Relaxed structures from a DFT study of the reaction Ni(iPr-dad)2* → Ni(iPr-dad)* + iPr-dad* on Ni/Si-terminated NiSi(111) precovered with 0.6 iPr-dad per nm²

They can include metastable forms and reference structures, such as a clean host or a free molecule. Learned potentials proposed many of the starting structures, and made any amorphous part.

A slab (C8H16N2Ni56Si64), relaxed in rev-vdW-DF2 with the first 68 atoms held:
146
Lattice="12.7812 0 0 -2.3901 12.0786 0 0 0 30" pbc="T T F"
Si 12.391 1.375 6
Si 5.402 4.395 6
Si 11.195 7.415 6
Si 4.207 10.434 6
Ni 7.761 0.351 6.214
Ni 0.773 3.371 6.214
Ni 6.566 6.391 6.214
Ni -0.422 9.41 6.214
Si 2.795 2.331 6.349
Si 8.588 5.351 6.349
Si 1.6 8.37 6.349
Si 7.393 11.39 6.349
Si 8.068 2.721 6.425
Si 1.08 5.741 6.425
Si 6.873 8.76 6.425
Si -0.115 11.78 6.425
Ni 10.09 1.681 6.56
Ni 3.102 4.701 6.56
Ni 8.895 7.721 6.56
Ni 1.907 10.74 6.56
Si 5.46 0.657 6.774
Si 11.253 3.677 6.774
Si 4.265 6.697 6.774
Si 10.058 9.716 6.774
Ni 4.741 2.824 7.511
Ni 10.534 5.844 7.511
Ni 3.546 8.863 7.511
Ni 9.339 11.883 7.511
Ni 1.213 1.257 7.78
Ni 7.007 4.277 7.78
Ni 0.018 7.296 7.78
Ni 5.811 10.316 7.78
Si 7.483 0.404 8.517
Si 0.494 3.424 8.517
Si 6.288 6.443 8.517
Si -0.701 9.463 8.517
Ni 8.646 2.4 8.731
Ni 1.658 5.42 8.731
Ni 7.451 8.439 8.731
Ni 0.463 11.459 8.731
Si 10.668 1.36 8.866
Si 3.16 1.75 8.942
Si 3.68 4.379 8.866
Si 8.953 4.77 8.942
Si 9.473 7.399 8.866
Si 1.965 7.789 8.942
Si 2.485 10.419 8.866
Si 7.758 10.809 8.942
Ni 5.182 0.71 9.077
Ni 10.975 3.73 9.077
Ni 3.987 6.749 9.077
Ni 9.78 9.769 9.077
Si 6.345 2.706 9.291
Si -0.643 5.725 9.291
Si 5.15 8.745 9.291
Si -1.838 11.765 9.291
Ni -0.167 1.853 10.028
Ni 5.627 4.873 10.028
Ni -1.362 7.892 10.028
Ni 4.432 10.912 10.028
Ni 9.087 0.286 10.296
Ni 2.099 3.305 10.296
Ni 7.892 6.325 10.296
Ni 0.903 9.345 10.296
Si 8.368 2.453 11.033
Si 1.38 5.472 11.033
Si 7.173 8.492 11.033
Si 0.185 11.512 11.033
Ni 3.738 1.428 11.242
Ni 2.523 7.466 11.215
Ni 9.502 4.47 11.317
Ni 8.324 10.494 11.27
Si 5.761 0.368 11.434
Si 11.058 0.758 11.39
Si 11.54 3.389 11.392
Si 4.526 6.393 11.395
Si 10.343 9.418 11.422
Si 4.043 3.787 11.464
Si 9.843 6.822 11.466
Si 2.829 9.838 11.487
Ni 6.085 2.751 11.612
Ni -0.932 5.753 11.566
Ni 4.843 8.768 11.565
Ni -2.115 11.781 11.565
Si 1.439 1.721 11.787
Si 7.218 4.746 11.839
Si 0.244 7.762 11.794
Si 6.02 10.769 11.774
Ni -0.483 9.941 12.54
Ni 7.667 0.939 12.627
Ni 0.676 3.905 12.57
Ni 6.449 6.932 12.558
Ni 9.939 2.272 12.693
Ni 2.923 5.33 12.823
Ni 8.756 8.349 12.861
Ni 1.75 11.398 12.856
Ni 11.51 0.395 13.592
Si 3.364 1.351 13.62
Si 2.26 7.43 13.61
Ni 4.488 3.441 13.679
Ni 10.374 6.458 13.719
Ni 3.333 9.545 13.717
Si 7.958 10.403 13.653
Si 9.774 4.209 13.948
Si -0.389 5.445 13.907
Si 5.28 8.445 13.927
Si -1.719 11.393 13.93
Ni 1.032 1.594 13.98
Si 6.456 2.341 14.047
Si 11.858 2.762 13.979
Ni 6.668 4.763 14.041
Si 4.769 5.924 14.024
Si 8.173 6.414 14.01
Ni -0.108 7.703 14.003
Si 10.709 8.874 14.034
Ni 5.64 10.716 13.97
Si 3.687 11.911 14.043
Si 9.312 0.587 14.177
Si 2.278 3.525 14.254
Si 1.119 9.61 14.259
N 7.328 3.354 15.372
C 8.804 3.544 15.571
N 9.481 1.171 15.914
H 8.913 4.428 16.22
C 9.495 2.449 16.262
H 4.55 3.189 16.328
H 7.765 11.327 16.305
H 5.381 1.625 16.541
H 12.03 0.848 16.834
C 6.688 3.373 16.767
H 5.803 5.354 16.79
C 9.97 0.156 16.904
C 5.342 2.669 16.887
H 10.033 2.7 17.182
C 6.58 4.79 17.33
H 7.518 5.358 17.258
H 7.398 2.801 17.392
H 5.539 11.63 17.355
C 11.279 0.545 17.58
C 6.453 11.931 17.89
H 5.057 2.664 17.951
H 9.278 11.751 18.123
H 11.154 1.356 18.314
H 6.298 4.739 18.393
H 8.616 0.736 18.508
H 6.751 11.11 18.557
